Compound; Symmetry; System; Method; Remark; Result
wurtzite CdSe; P6_3mc; -1.6% biaxial strain in the (11-20) plane; bond-order (force field); -; "ΔE vs. the undeformed cell 3.659 meV per atom; average in-plane normal stress (+ tensile, − compressive) -1.409 GPa"
tetragonal ordered AlP0.8As0.2; I-4; -1% biaxial strain in the (001) plane; GFN1-xTB (tight binding); -; "ΔE vs. the undeformed cell 1.361 meV per atom; average in-plane normal stress (+ tensile, − compressive) -1.028 GPa"
B2 RuAl; -; +1.6% uniaxial strain along [001]; PET-MAD-S 1.6 (machine-learned potential); -; "ΔE vs. the undeformed cell 2.308 meV per atom; uniaxial normal stress (compression negative) 3.410 GPa"
cubic ordered Mg0.5Zn0.5Al2O4; F-43m; +3.6% biaxial strain in the (001) plane, other dimensions held; rigid-ion Morse (force field); -; "ΔE vs. the undeformed cell 32.05 meV per atom; average in-plane normal stress (+ tensile, − compressive) 13.96 GPa"
Mo4Se5Te3; P3m1; +2.4% biaxial strain in the (0001) plane; PBE+D3(BJ); -; "ΔE vs. the undeformed cell 13.65 meV per atom; average in-plane normal stress (+ tensile, − compressive) 4.305 GPa"
tetragonal CuO; P4_2/mmc; +4.5% biaxial strain in the (100) plane, other dimensions held; SevenNet-0 (machine-learned potential); -; "ΔE vs. the undeformed cell 46.58 meV per atom; average in-plane normal stress (+ tensile, − compressive) 13.89 GPa"
trigonal In3P2As; P3m1; -2% biaxial strain in the (0001) plane; PBE+D3; -; "ΔE vs. the undeformed cell 8.865 meV per atom; average in-plane normal stress (+ tensile, − compressive) -2.699 GPa"
tetragonal Ti2Nb2CN3; I4/mmm; +3.6% shear strain between [110] and [001]; PET-MAD-S 1.6 (machine-learned potential); -; "ΔE vs. the undeformed cell 3.801 meV per atom; tangential stress 3.328 GPa"
cubic Li2CuSb; F-43m; -1% biaxial strain in the (001) plane; revPBE; -; "ΔE vs. the undeformed cell 0.659 meV per atom; average in-plane normal stress (+ tensile, − compressive) -0.603 GPa"
MgZnO2; R-3m; -1.5% biaxial strain in the (0001) plane; PBE+D3(BJ); -; "ΔE vs. the undeformed cell 5.490 meV per atom; average in-plane normal stress (+ tensile, − compressive) -5.575 GPa"
19H-SiC; -; -0.5% biaxial strain in the (10-10) plane; GGA-PBE; -; "ΔE vs. the undeformed cell 1.142 meV per atom; average in-plane normal stress (+ tensile, − compressive) -2.714 GPa"
trigonal AuCu2I3; P3m1; +2.4% uniaxial strain along [11-20]; PET-OMat-S (machine-learned potential); -; "ΔE vs. the undeformed cell 1.521 meV per atom; uniaxial normal stress (compression negative) 0.653 GPa"
hexagonal ordered W0.5Mo0.5N; P6_3/mmc; +1.5% biaxial strain in the (0001) plane, other dimensions held; GGA-PBE; doubtful; ΔE vs. the undeformed cell 11.65 meV per atom
orthorhombic ordered Sn0.5Ge0.5N; Ima2; -0.75% biaxial strain in the (001) plane; PET-OMAD-S (machine-learned potential); -; "ΔE vs. the undeformed cell 1.165 meV per atom; average in-plane normal stress (+ tensile, − compressive) -1.823 GPa"
FePd3Cu3Al; P-4m2; +1.6% biaxial strain in the (001) plane; EAM (force field); -; "ΔE vs. the undeformed cell 1.631 meV per atom; average in-plane normal stress (+ tensile, − compressive) 1.100 GPa"
monoclinic ordered GaAs0.75Sb0.25; Cm; +0.5% biaxial strain in the (001) plane; GFN1-xTB (tight binding); -; "ΔE vs. the undeformed cell 0.381 meV per atom; average in-plane normal stress (+ tensile, − compressive) 0.449 GPa"